First-principles data

Compound & Case & Method & Remark & Initial-state Ga 1s binding-energy shift (relative to its element's mean in the defect-free film) [eV] & Initial-state Ga 1s binding-energy shift (relative to the same atom without the defect) [eV] \\
\hline
amorphous Ga-Zn mixed oxide with a molar Ga-to-Zn ratio of 2:1 & Ga atom (neighbours O at 1.83, 1.87 and 1.92 Å; H at 1.65 Å; nearest metal Ga at 3.09 Å; 1.62 Å from the defect) at an O vacancy holding one H (charge -1; as H on metal; the missing O was bonded to 2 Ga and 2 Zn; nearest metals Ga at 1.6 Å, Ga at 2.1 Å, Zn at 2.4 Å, Zn at 3.3 Å and Zn at 3.4 Å) & DFT-r2SCAN & not checked against measurements; a learned potential made the glass; metals trap two of the electrons; includes a lasting rearrangement of the glass; without the cell's charged background, about 0.2 eV higher per unit of positive charge; with the core hole its sign may differ & 0.21 & 0.08 \\
amorphous In-Ga mixed oxide with a molar In-to-Ga ratio of 1:5 & Ga atom (bonded to 4 O; 3.87 Å from the defect) at an O vacancy holding one H (charge -1; as H on metal; the missing O was bonded to 3 Ga; nearest metals Ga at 1.7 Å, Ga at 1.8 Å, Ga at 2.2 Å, In at 3.2 Å and Ga at 3.4 Å) & DFT-r2SCAN & not checked against measurements; a learned potential made the glass; metals trap two of the electrons, and in HSE06 such forms are almost never as stable as charge +1; without the cell's charged background, about 0.2 eV higher per unit of positive charge; with the core hole its sign may differ & -0.67 & -0.35 \\
amorphous In-Ga mixed oxide with a molar In-to-Ga ratio of 1:1 & Ga atom (bonded to 4 O; 3.12 Å from the defect) at interstitial H (charge -1; as a hydroxyl; nearest metals Ga at 2.6 Å, In at 2.6 Å, In at 2.6 Å, Ga at 3.1 Å and In at 3.2 Å) & DFT-r2SCAN & not checked against measurements; a learned potential made the glass; it may ionize in a larger cell; metals trap two of the electrons, and in HSE06 such forms are almost never as stable as charge +1; includes a lasting rearrangement of the glass; without the cell's charged background, about 0.2 eV higher per unit of positive charge; with the core hole its sign may differ & -0.13 & -0.05 \\